DFT results

With HSE06 on r2SCAN geometries, we obtain for an H atom (neighbours In at 1.90 Å (which has 5 O), In at 2.06 Å (5 O); nearest O at 2.60 and 2.72 Å) at an O vacancy holding one H (charge 0; as H on metal; the missing O was bonded to 1 In and 2 Zn; nearest metals Zn at 1.9 Å, In at 2.2 Å, Zn at 2.2 Å, In at 2.8 Å and Zn at 3.1 Å) in a-In–Ga–Zn–O with cation ratio In:Ga:Zn = 2:1:3 (remark: not checked against measurements; a learned potential made the glass; it may ionize in a larger cell; this form is never the stable one in HSE06) a one-third of the trace of the ¹H hyperfine tensor of 76.1 MHz, a smallest-magnitude principal value of the ¹H hyperfine tensor of 72.0 MHz, a ¹H HFCC (intermediate-magnitude principal component) of 72.4 MHz and a largest-magnitude principal value of the ¹H hyperfine tensor of 84.0 MHz.